## Mo0.881W0.119S2 in P63/mmc, No. 194, random solid solution
HSE06 hybrid DFT results
calculated band gap in the presence of spin-orbit coupling: 1.45 eV
calculated minimum of Ec(k) − Ev(k) over the k-points evaluated: 2.15 eV
calculated bowing constant of the band gap: 0.25 eV
bowing parameter with spin-orbit coupling: 0.33 eV

## BaNiO2 in Cmcm, No. 63, Pr-on-Ba substitution (Pr_Ba)
HSE06 hybrid DFT results
remark: 4f levels left out
(1+/0) level relative to the valence band maximum: 2.09 eV
(1+/0) level's depth below the conduction band minimum: 0.59 eV

## palladium nitrate in P21/c, No. 14, Cl-on-O substitution (Cl_O), crystallographic site 4e, x/a = 0.03, y/b = 0.19, z/c = 0.21
HSE06 hybrid DFT results
(1+/0) level relative to the valence band maximum: 0.91 eV
(1+/0) level's depth below the conduction band minimum: 2.63 eV
(0/1−) level relative to the valence band maximum: 2.22 eV
(0/1−) level's depth below the conduction band minimum: 1.32 eV

## GaAl2Sb3 in Cc, Fe on Ga's site
r²SCAN+rVV10 with HSE06 band edges results
unpaired electron count at charge 0: 5
unpaired electron count at charge -1: 4
unpaired electron count at charge -2: 3

## Ti3TaO8 in P2, (111) surface, ending in O over O and O, from the bulk band edges
r2SCAN meta-GGA results
electron affinity χ: 4.29 eV

## strontium scandate(100) surface in Cmcm, No. 63, outermost layer SrSc2O4, subsurface SrSc2O4, from the bulk band edges
HSE06 hybrid DFT results
electron affinity χ: 1.64 eV

## SrAl2Sb2O7 in R32, No. 155, N-on-O substitution (N_O), 18f (-0.0, 0.61, 0.07)
HSE06 hybrid DFT results
(0/1−) level relative to the valence band maximum: 2.08 eV
(0/1−) level's depth below the conduction band minimum: 2.29 eV

## CuAlTeSe in Cc, No. 9, Si-on-Al substitution (Si_Al)
HSE06 hybrid DFT results
remark: further charges may be stable
(1+/1−) level relative to the valence band maximum: 1.45 eV
(1+/1−) level's depth below the conduction band minimum: 0.71 eV